## reaction MoO2(acac)2* → MoO2(acac)* + acac* on Mo(110) precovered with 9.1 NH per nm², 1.75 nm² cell, acac: acetylacetonate
harmonic transition-state theory on r²SCAN+rVV10//rev-vdW-DF2 results
remark: the same calculation in rev-vdW-DF2 missed its lab check on clean surfaces' barriers; the layer rearranges into a higher form than its reference, and a lower one may exist; the layer has a lower arrangement that the search missed; the barrier may be too high, as the path starts above the reactants' lowest state; only an estimate, as no saddle converged; may be too fast, as any rise to the separated fragments isn't counted
base-10 logarithm of the forward reaction rate constant in s⁻¹ at 200 °C: -12.4
base-10 logarithm of the forward reaction rate constant in s⁻¹ at 300 °C: -7.7
base-10 logarithm of the forward reaction rate constant in s⁻¹ at 400 °C: -4.4

## step BH$_{3}$* → BH$_{2}$* + H* on hfac-precovered Ru(0001) (1.3 hfac/nm²), 1.59 nm² cell, hfac: hexafluoroacetylacetonate
harmonic transition-state theory on r²SCAN+rVV10//rev-vdW-DF2 results
remark: the same calculation in rev-vdW-DF2 missed its lab check on clean surfaces' barriers
base-10 logarithm of the forward reaction rate constant in s⁻¹ at 200 °C: 11.2
base-10 logarithm of the forward reaction rate constant in s⁻¹ at 300 °C: 11.6
base-10 logarithm of the forward reaction rate constant in s⁻¹ at 400 °C: 11.9
log10 of the reverse rate constant in s⁻¹ at 300 °C, per site at unit coverages: 11.5